First-principles data

wurtzite AlN, Y$_{\mathrm{Al}}$–Zr$_{\mathrm{Al}}$, charge -1, spin 1, about Cs symmetry, nucleus: Zr with 5 N at 2.10 to 2.79 Å, part of the defect and with the most spin / HSE (remark: hardly checked against measurements for such a metal; sensitive to the k-mesh; much of the isotropic part may be the PAW potential's error; the isotropic part is numerically unsure by about 3 MHz; the orbital term is left out, and may be large; the isotropic part lacks core polarization) / isotropic ⁹¹Zr HFCC 6.60 MHz
monoclinic ZrO$_{2}$ [P2$_{1}$/c], In$_{\mathrm{Zr}}$, charge 0, spin 1/2, about C1 symmetry, nucleus: Zr with 7 O at 2.09 to 2.20 Å, 2.09 Å from the atom with the most spin / PBEsol on HSE06 geometries (remark: a lower, rearranged state exists; the isotropic part is numerically unsure by about 3 MHz; the isotropic part lacks core polarization) / isotropic ⁹¹Zr HFCC 9.71 MHz
HfZrO4 [Pc], C on O's site next to Sr on Hf's site, polar orthorhombic phase, Hf and Zr in alternate (001) planes, charge -1, spin 1/2, on the O site with 2 Hf and 1 Zr at a mean 2.11 Å, about C1 symmetry, nucleus: Zr with 7 O at 2.05 to 2.30 Å, 3.55 Å from the atom with the most spin / PBEsol on HSE06 geometries (remark: the isotropic part is numerically unsure by about 3 MHz; the isotropic part lacks core polarization) / isotropic ⁹¹Zr HFCC -4.78 MHz
Hf1 O2 [Pca2$_{1}$], Zr$_{\mathrm{Hf}}$, charge -1, spin 1/2, about C1 symmetry, nucleus: Zr with 7 O at 2.10 to 2.29 Å, part of the defect and with the most spin / PBEsol on HSE06 geometries (remark: hardly checked against measurements for such a metal; much of the isotropic part may be the PAW potential's error; the isotropic part is numerically unsure by about 3 MHz; the electron may be partly the host's own; the orbital term is left out, and may be large; the isotropic part lacks core polarization) / isotropic ⁹¹Zr HFCC 48.6 MHz
zircon-type ZrSiO$_{4}$, Al$_{\mathrm{Si}}$, charge 0, spin 1/2, about Cs symmetry, nucleus: Zr with 8 O at 2.07 to 2.30 Å, 2.22 Å from the atom with the most spin / DD-PBE0 on HSE06 geometries (remark: a lower, rearranged state exists; the isotropic part is numerically unsure by about 3 MHz; the isotropic part lacks core polarization) / isotropic ⁹¹Zr HFCC 8.74 MHz
alpha-Al2O3 [R-3c], Si on Al's site next to Zr on Al's site, charge -1, spin 1/2, about C1 symmetry, nucleus: Zr with 6 O at 2.10 to 2.23 Å, part of the defect and with the most spin / HSE (remark: hardly checked against measurements for such a metal; this charge is never the stable one; much of the isotropic part may be the PAW potential's error; the isotropic part is numerically unsure by about 3 MHz; the orbital term is left out, and may be large; the isotropic part lacks core polarization) / isotropic ⁹¹Zr HFCC 111 MHz